1. GaSb, (1 1 0) slab, 17.1 Å slab: WC ionization potential 4.47 eV [experiment: ionisation energy 4.76 eV (single crystal, (110) face, photoelectric threshold)]
2. In$_{5}$As$_{2}$Sb$_{3}$ [R3m, rhombohedral], (11$\bar{2}$0) slab, 6.7 Å slab: r²SCAN avg. NN distance r$_{NN}$ 2.734 Å, film thickness (nucleus to nucleus) 5.246 Å, minimum interatomic distance 2.617 Å